First-principles data

* KIrS2 (space group R-3m): the RPA on a second structure type (on r2SCAN's orbitals) relative energy of the chalcopyrite form by the RPA 307 meV per atom, absolute RPA energy difference from the chalcopyrite form 307 meV per atom
* 3R-CuInO2: the RPA on a second structure type (on r2SCAN's orbitals) relative energy of the chalcopyrite form by the RPA 306 meV per atom, absolute RPA energy difference from the chalcopyrite form 306 meV per atom